Formula & Space group & Case & Functional & Remark & Result & lab value \\
\hline
Sr$_2$SnB$_6$S$_{12}$ & Cc, no. 9 & - & LDA & - & net moment 0.00 μB/atom & - \\
SrNbO$_2$N & Ima2, no. 46 & - & r²SCAN & - & energy of formation -2.55 eV/atom & - \\
SbTeI & P3m1 & - & rev-vdW-DF2 & - & density 5.75 g/cm³ & SbTeI (orthorhombic): density 5.96 g/cm³ (X-ray density) \\
TlPb$_2$S$_2$F & P3m1, no. 156 & - & rev-vdW-DF2 & - & density 7.75 g/cm³ & - \\
K$_2$NbO$_3$(OH) & Cc, no. 9 & - & HSE & - & theoretical least direct gap 4.12 eV & - \\
LiWO$_3$(OH)·H$_2$O & P2$_1$, no. 4 & - & at 0 K, r2SCAN+rVV10 & - & largest clamped Pockels coefficient r 32.78 pm/V; clamped n³r in the best direction 265.5 pm/V; largest clamped n³r over the permittivity along the field 13.94 pm/V & - \\
SbSeBr & Pnma & - & HSE & - & energy of formation -0.47 eV/atom & - \\
Rb$_2$Zn$_2$O$_3$ & Pbam, no. 55 & gap: HSE06, wavelength: 589, thickness: 500 & r²SCAN & - & theoretical Kane energy of the transition across the least direct gap 1.09 eV & - \\
alpha-AlPO$_4$ & - & - & r²SCAN & - & density 2.61 g/cm³; energy above competing phases -81 meV/atom; cohesive energy 5.92 eV/atom & density 2.57 g/cm³ (printed as specific gravity) \\
SiCH₂Br₂ & C2/m & - & r2SCAN+rVV10 & - & density 2.85 g/cm³; energy above competing phases 59 meV/atom; cohesive energy 3.84 eV/atom & - \\
Rb$_2$UTiO$_6$ & R3m, no. 160 & - & r2SCANh & - & volume 13.8 Å³/atom & - \\
In$_2$SbTe & R$\bar{3}$m, no. 166 & - & r²SCAN & - & energy of formation -0.25 eV/atom & - \\
Au$_3$Cd & P6$_3$/mmc, no. 194 & - & r²SCAN & - & density 16.21 g/cm³; cohesive energy 2.99 eV/atom; states at Fermi level 0.247 per eV per atom & - \\
BaSrNi$_4$P$_4$ & P4/mmm, no. 123 & - & r2SCAN, for the best-conducting or the mean polarisation & above a zero of ε1 at 1.96 eV that is too damped to count & energy of the lowest plasmon for the best-conducting or the mean polarisation 13.39 eV & - \\
cubic BaCl$_2$ & Fm$\bar{3}$m, no. 225 & - & r2SCAN, of the electrons alone, at long wavelengths & - & refractive index 1.665; birefringence 0.000 & BaCl2 (α, Pnma): refractive index 1.736 \\
SnAs2S & Pmn21 & - & rev-vdW-DF2 & - & energy of formation -0.25 eV/atom & - \\